{"compound": "orthorhombic Cd3STe2", "space_group": "Imm2", "method": "BEEF-vdW", "formation energy [eV atom⁻¹]": -0.51}
{"compound": "SnSiP2", "space_group": "I-42d", "method": "r2SCAN+SOC", "formation energy [eV atom⁻¹]": 0.06}
{"compound": "rhombohedral Ga7P2As2Sb3", "space_group": "R3m", "method": "DFT (LDA)", "remark": "doubtful: it includes the strain energy of another functional's geometry", "formation energy [eV atom⁻¹]": -0.20}
{"compound": "Ga2Te2Se", "space_group": "I41md", "method": "revTPSS", "remark": "doubtful: it includes the strain energy of another functional's geometry", "formation energy [eV atom⁻¹]": -0.35}
{"compound": "orthorhombic ordered Mg0.5Hg0.5S", "space_group": "Pmc2_1", "method": "PBEsol+D3(BJ)", "remark": "doubtful: it includes the strain energy of another functional's geometry", "formation energy [eV atom⁻¹]": -0.87}
{"compound": "monoclinic PtCu2Al2 intermetallic", "space_group": "Cm", "method": "DFT-PBEsol", "formation energy [eV atom⁻¹]": -0.52}
{"compound": "orthorhombic Sc4InAlN6 (scandium indium aluminum nitride)", "space_group": "Amm2", "method": "DFT-HSE06", "formation energy [eV atom⁻¹]": -1.48}
{"compound": "CaTiO3", "space_group": "R3c", "method": "DFT-r2SCAN", "formation energy [eV atom⁻¹]": -3.48, "experiment": "CaTiO3 (Pnma): formation enthalpy = -1660.6 kJ/mol (298 K)"}
{"compound": "hexagonal InGaBP3", "space_group": "P6_3mc", "method": "DFT-HSE06", "remark": "doubtful: it includes the strain energy of another functional's geometry", "formation energy [eV atom⁻¹]": -0.08}
{"compound": "tetragonal Hf2SiGeO8", "space_group": "I-4m2", "method": "DFT-PBEsol", "formation energy [eV atom⁻¹]": -2.94}
{"compound": "monoclinic KSeBiS", "space_group": "Cm", "method": "DFT-HSE06", "formation energy [eV atom⁻¹]": -0.78}
{"compound": "monoclinic Cu2ZnSiS2Se2", "space_group": "C2", "method": "DFT-PBEsol", "formation energy [eV atom⁻¹]": -0.49}
{"compound": "MgTa2S6", "space_group": "Imm2", "method": "DFT-HSE06", "formation energy [eV atom⁻¹]": -0.94}
{"compound": "trigonal HfTi2S5Se", "space_group": "P3m1", "method": "DFT (LDA)", "formation energy [eV atom⁻¹]": -1.48}
{"compound": "tetragonal SrMg4 intermetallic", "space_group": "I4/m", "method": "AM05", "remark": "doubtful: it includes the strain energy of another functional's geometry", "formation energy [eV atom⁻¹]": 0.01}
{"compound": "La6Tl4AlGa", "space_group": "C2/m", "method": "PET-OMat-S (machine-learned potential)", "formation energy [eV atom⁻¹]": -0.42}
{"compound": "HfZrSn2Se8", "space_group": "P-1", "method": "HSE06+D3(BJ)", "formation energy [eV atom⁻¹]": -0.93}
{"compound": "tetragonal CaSc2Ir3 intermetallic", "space_group": "P4/mmm", "method": "SOGGA", "formation energy [eV atom⁻¹]": -0.63}
{"compound": "CaYIrRh3", "space_group": "R3m", "method": "DFT (LDA)", "remark": "doubtful: it includes the strain energy of another functional's geometry", "formation energy [eV atom⁻¹]": -0.60}
{"compound": "Cs2SiGeH6", "space_group": "Pm", "method": "DFT-r2SCAN", "formation energy [eV atom⁻¹]": -0.21}
{"compound": "monoclinic Ag2Ga2TeS3", "space_group": "C2", "method": "MS-PBEl", "remark": "doubtful: it includes the strain energy of another functional's geometry", "formation energy [eV atom⁻¹]": -0.38}
{"compound": "rhombohedral ordered Ba0.5Ca0.5Te", "space_group": "R-3m", "method": "DFT-PBEsol", "formation energy [eV atom⁻¹]": -1.69}
{"compound": "monoclinic Cu3TaSeS2Te", "space_group": "Cm", "method": "DFT-PBEsol", "formation energy [eV atom⁻¹]": -0.50}
{"compound": "tetragonal Sc2Hf2O5Se2", "space_group": "I4/mmm", "method": "MACE-MPA-0 (machine-learned potential)", "formation energy [eV atom⁻¹]": -2.98}